Calculated properties

TiRu/β-Ga₂O₃ (010) metal-semiconductor junction by r2SCAN with HSE06 band edges (remark: this method failed its lab check) -> electron injection barrier 0.07 eV, hole injection barrier 4.12 eV